Computed values

subsurface boron occupying an interstitial position in Al-terminated theta-CuAl₂(001), 1.4 B/nm², most stable site at a depth of 2.15–5 Å by rev-vdW-DF2 → height of B relative to the top atomic plane of the clean surface -3.47 Å, shortest B–Al distance 2.07 Å, shortest B–Cu distance 2.36 Å, Bader effective charge of B -2.48 e